First-principles data

Calculations on Ag_{Ga} in CuAu-ordered Ga0.5Al0.5As (an ordered alloy) with hybrid DFT (HSE06) (remark: a charge may not be stable) yield a highest stable charge of 1 e.
With LAK on r2SCAN geometries, we obtain for an O atom (bonded to 3 In; 3.67 Å from the defect) at interstitial H (charge -1; as H on metal; nearest metals Zn at 1.7 Å, In at 1.9 Å, In at 2.9 Å, Zn at 3.1 Å and In at 3.5 Å) in amorphous phase of In-Ga-Zn-O with 5:1:3 cation stoichiometry (remark: such values missed their lab check; a learned potential made the glass; usually not the lowest form at this charge; includes a lasting rearrangement of the glass) a quadrupole coupling C_Q of ¹⁷O of 4.11 MHz.
With ωB97M-V//ωB97X-D3(BJ), we obtain for the gas-phase dissociation Al(iPr)Cl2⁻ → Al(iPr)Cl + Cl⁻ (remark: not checked against measurements) a dissociation energy at 0 K of 2.33 eV.
Calculations on the gas-phase reaction CH3CHCCCH2 → CH2CCCCH2 + H2 with CCSD(T)//PBE0-D3(BJ) (remark: not checked against measurements) yield a reaction enthalpy at 298 K of 158.5 kJ/mol.
With r2SCAN with spin–orbit coupling, we obtain for C15 TaBe2 (r2SCAN structure) a ballistic conductance per area (across the (001) plane) of 0.438 ×10¹⁵ S/m², a ballistic conductance per area (across the (110) plane) of 0.452 ×10¹⁵ S/m² and a ballistic conductance per area (across the (111) plane) of 0.471 ×10¹⁵ S/m².
Calculations on a 2-atom Sb cluster on Si(111), with one CH3 on each top Si atom (unreacted with the surface) with rev-vdW-DF2 (remark: the same calculation in r2SCAN+rVV10 missed its lab check) yield an energy of the heaped or upright form less the flat-lying form of 0.07 eV.
Calculations on the reaction O-H* + HfCp2Cl2 → O-Hf(C5H5)Cl2* + CpH (HfCp2Cl2 = dichlorobis(cyclopentadienyl)hafnium) on native copper oxide modeled as Cu2O(100) with 5.6 bridging OH nm⁻² (1.43 nm² cell) with HSE06-D3(BJ)//r2SCAN+rVV10 (remark: r2SCAN+rVV10 missed its lab check on barriers) yield an activation barrier (from the adsorbed state) of 1.54 eV and a transition-state energy (relative to the separated reactants) of 0.09 eV.
Calculations on ZrO2 (polar orthorhombic, No. 29) doped with Al and Ta on 6.25% and 6.25% of the cation sites respectively ((001) film at -2% biaxial strain, one quasi-random Zr28Al2Ta2O64 cell) with DFT-PBEsol (remark: not checked against measurements) yield a mean static permittivity (at fixed strain) of 24.9, a static permittivity normal to the film (at fixed strain) of 28.2, a mean optical permittivity of 5.48, a static permittivity along the long axis a (at fixed strain) of 20.7, a static permittivity along b (at fixed strain) of 25.9 and a static permittivity along the polar axis c (at fixed strain) of 28.2.
Calculations on N on Ge's site in diamond-cubic Ge in Fd-3m (in its lowest form at each charge) with DFT (r2SCAN) yield a relaxation volume (charge 0) of -21.7 Å³, a slope of the formation energy with tensile biaxial strain in the (001) plane (charge 0) of 127 meV/% and a slope of the formation energy with tensile strain under uniaxial stress along [110] (charge 0) of 62 meV/%.
With DD-PBE0, we obtain for oxygen vacancy in amorphous mixed In–Ga oxide, metal ratio In:Ga = 1:1 (180-atom sample no. 3) (remark: a learned potential made the glass; not checked against measurements; the highest saddle's energy is only estimated; corrected for the glass's own relaxation) a long-range migration barrier from the deepest site (charge +2) of 1.73 eV.
With r2SCAN with HSE06 band edges, we obtain for Cr_{Al} in YAl3N4 in Cm, monoclinic (an ordered alloy, on the 2a site with 4 N neighbours at a mean 1.95 Å) (remark: less sure for a partly filled d or f shell; the host's gap may be too narrow; this method missed its lab check) a transition level above valence band (+2/+1) of 0.73 eV, a transition level below conduction band (+2/+1) of 2.98 eV, a transition level above valence band (+1/0) of 2.10 eV, a transition level below conduction band (+1/0) of 1.61 eV, a transition level above valence band (0/-1) of 3.04 eV and a transition level below conduction band (0/-1) of 0.67 eV.
With optB88-vdW//rev-vdW-DF2, we obtain for CH2NH(ads) → CH2N(ads) + H(ads) on Ni-terminated δ-Ni2Si(100) (axes b < a < c) (remark: not checked against measurements) a reaction energy (each species adsorbed separately) of 0.23 eV.
With r2SCAN with semicore states, we obtain for an In atom (bonded to 6 O at 2.07 to 2.58 Å) in amorphous phase of In-Ga-Zn-O with 10:1:1 cation stoichiometry (defect-free, quenched sample 3) (remark: such values missed their lab check, which had only other elements; a learned potential made the glass) a quadrupole coupling C_Q of ¹¹⁵In of 205 MHz.
With HSE06 on r2SCAN geometries, we obtain for an O atom (bonded to 1 In, 2 Ga and 1 Zn at 1.97 to 2.07 Å) in amorphous phase of In-Ga-Zn-O with 1:4:1 cation stoichiometry (defect-free, quenched sample 1) (remark: such values missed their lab check; a learned potential made the glass) a quadrupole coupling C_Q of ¹⁷O of 2.98 MHz.
Calculations on an isolated system of one neutral barium atom and one neutral lutetium atom (lowest electronic state found, relative to the separate atoms) with scalar-relativistic ωB97M-V (remark: not checked against measurements) yield an interaction energy (0.9 Å apart) of 470.0 eV, an interaction energy (1 Å apart) of 302.5 eV, an interaction energy (1.1 Å apart) of 198.5 eV, an interaction energy (1.2 Å apart) of 133.2 eV, an interaction energy (1.3 Å apart) of 90.75 eV and an interaction energy (1.4 Å apart) of 62.18 eV.
With DFT (r2SCAN), we obtain for an O atom (neighbours Zn at 2.02 Å (which has 4 O), Zn at 2.04 Å (4 O), Zn at 2.05 Å (4 O), In at 2.20 Å (5 O); 2.07 Å from the defect) at an O vacancy (charge +2; the missing O was bonded to 1 In and 3 Zn; nearest metals Zn at 1.9 Å, In at 2.6 Å, Zn at 2.7 Å, Zn at 2.7 Å and Zn at 3.1 Å) in indium zinc oxide (amorphous, 1 In per 3 Zn) (remark: such values missed their lab check; a learned potential made the glass) a quadrupole coupling C_Q of ¹⁷O of -2.91 MHz and a field-gradient asymmetry η of 0.43.
Calculations on the etch step *Ga + *AsH2 + HCl(g) → *Ga-Cl + AsH3(g) (HCl turning AsH2 into AsH3; once the site has reacted with 1 HCl) on GaAs(110), with one OH on each top Ga and one H on each top As (1.35 nm² cell) with ωB97M-V//r2SCAN+rVV10 (remark: not checked against measurements; other bonds change too; the surface is metastable, as it has a lower form) yield an adsorption energy before reaction (negative if bound) of -0.44 eV and a reaction energy (from the separated reactants to the separated products, at the best site found) of -0.40 eV.
With RPBE//rev-vdW-DF2, we obtain for the reaction Al(iPr-amd)I* → Al(iPr-amd)* + I* on Al-terminated θ-CuAl2(001) (iPr-amd: N,N'-diisopropylacetamidinate) an activation barrier from the adsorbed reactant of 0.46 eV.
With rev-vdW-DF2, we obtain for the reaction Ti(CH3)(NH)Cl3* → Ti(NH)Cl3* + CH3* on N/Ti-terminated TiN(100) (remark: this method missed its lab check) an activation barrier from the adsorbed reactant of 0.95 eV.
With ωB97X-D3(BJ), we obtain for the gas-phase reaction H2O + cyclo[OSiH2OSiH2OSiH2] → HOSiH2OSiH2OSiH2OH (second reactant: a molecular model of a siloxane ring of three Si; surface modeled: silica) a H-O distance (broken bond, in the product) of 1.94 Å, a H-O Mayer bond order (broken bond, in the product) of 0.04, a H-O distance (new bond in the product) of 0.97 Å, a H-O Mayer bond order (new bond in the product) of 0.91, a Si-O distance (new bond in the product) of 1.66 Å and a Si-O Mayer bond order (new bond in the product) of 1.13.
Calculations on the gas-phase reaction Mo(iPrCp)2H2 + NH3 → Mo(iPrCp)H2(NH2) + iPrCpH with ωB97M-V//PBE0-D3(BJ) (remark: not checked against measurements) yield a reaction enthalpy at 298 K of 221.6 kJ/mol, a Gibbs energy of reaction at 298 K and 1 bar of 199 kJ/mol, a Gibbs energy of reaction at 500 K and 1 bar of 182 kJ/mol and a Gibbs energy of reaction at 700 K and 1 bar of 165 kJ/mol.
Calculations on the band of the symmetric N-H stretch of weakly hydrogen-bonded NH2 bonded to Al (2 modes per cell) at the reacting site before the step N-H* + SiMe3(NMe2) → N-SiMe3* + HNMe2 on AlN(10-10) slab with a single H adsorbed on every top-layer N and a single NH2 on every top-layer Al (0.9 nm² cell) with DFT-PBEsol yield a harmonic wavenumber (intensity-weighted mean) of 3311 cm-1.
Calculations on an O atom (bonded to 1 In and 2 Ga at 1.81 to 2.22 Å) in underdense amorphous InGaZnO4 of density 4.75 g/cm³ (defect-free, quenched sample 2) with LAK on r2SCAN geometries (remark: such values missed their lab check; a learned potential made the glass) yield a quadrupole coupling C_Q of ¹⁷O of 5.02 MHz.
With PBEsol + defect scattering theory, we obtain for Ni_{Co} in CoSi2 in Fm-3m, cubic (remark: not checked against measurements) a residual resistivity in the dilute limit of 0.556 μΩ cm per at.%.
With HSE06 on r2SCAN+rVV10 geometries, we obtain for charge-compensated Y/Sc co-doped polar orthorhombic HfO2 (Pca2_1) with Y on 3.12% and Sc on 3.12% of cation sites and vacancies on 1.56% of O sites (stress-free, one quasi-random Hf30YScO63 cell, uniform polarization reversal with the polar and spacer layers swapping roles) (remark: another path to the same state is lower) a calculated band gap (at the transition state) of 5.35 eV.
Calculations on the etch step (*Ge)2(*SiH)Ge(OH) + H2O(g) → (*Ge)2Ge(OH)2 + *SiH2 (H2O breaking the Ge-Si dimer bond) on Si0.5Ge0.5(100)-(2×1), with one H on each dimer atom (1.22 nm² cell) with RPBE//r2SCAN+rVV10 (remark: not checked against measurements; one random arrangement of the alloy) yield an adsorption energy before reaction (negative if bound) of -0.06 eV and a reaction energy (from the separated reactants to the product) of 0.22 eV.
With r2SCAN+rVV10, we obtain for adsorbed PH3 on bare Ti(0001) (coverage 0.84 per nm², reacted: split into P (on Ti) and 3 × H (on Ti), 3 P-H bonds opened) (remark: the slab's magnetism is unchecked; the slab's magnetism is probably much exaggerated) a nonlocal dispersion term of the adsorption energy of -0.23 eV.
Calculations on the gas-phase dissociative electron attachment e⁻ + EtCp → C7H8⁻ (SMILES CCC1=CC=C[C]1) + H (parent molecule: ethylcyclopentadienyl radical) with ωB97M-V//ωB97X-D3(BJ) (remark: not checked against measurements) yield a thermochemical threshold energy at 0 K of 3.25 eV.
With ωB97M-V//PBE0-D3(BJ), we obtain for the gas-phase reaction InMe2(NEt2) → InMe2(NHEt) + C2H4 (remark: not checked against measurements) an activation enthalpy at 298 K (one step) of 259.1 kJ/mol, a Gibbs energy of activation at 298 K and 1 bar (one step) of 260 kJ/mol, a Gibbs energy of activation at 500 K and 1 bar (one step) of 259 kJ/mol and a Gibbs energy of activation at 700 K and 1 bar (one step) of 258 kJ/mol.
Calculations on pyrite-type RhTe2 (r2SCAN structure) with HSE06 + Boltzmann transport with a constant relaxation time (remark: the same calculation in r2SCAN missed its lab check on Hall coefficients for a constant mean free path) yield an ordinary weak-field Hall coefficient at 295 K (negative if electron-like) of -3.01 ×10⁻¹⁰ m³/C.
With DD-r2SCAN, we obtain for interstitial H in monoclinic ZrO2 in P21/c (in its lowest form at each charge) (remark: not checked against measurements) a transition level above valence band (+1/-1) of 4.41 eV, a pressure coefficient of the transition level's height above the valence band (+1/-1) of 16 meV/GPa and a pressure coefficient of the transition level's depth below the conduction band (+1/-1) of -15 meV/GPa.
With DFT (r2SCAN), we obtain for Cu_{In} in cubic In2O3 (on the 8a site with 6 O neighbours at a mean 2.18 Å) (remark: this charge state isn't settled) a distance from the Cu atom to its nearest neighbour, O (charge -1) of 2.04 Å and a displacement of the Cu atom from the lattice site (charge -1) of 0.01 Å.